Computed values

Within r²SCAN, Cr$_7$Se$_8$ (C2/m, monoclinic) is found to have a L* of 53, an a* value of 8, a b* (CIELAB color) of 3 and a metric chroma C*$_{ab}$ of 9. Within r²SCAN, TiPd$_2$Au$_6$ (C2/m, monoclinic) is found to have a L* of 87, an a* value of -3, a b* (CIELAB color) of 4 and a metric chroma C*$_{ab}$ of 5.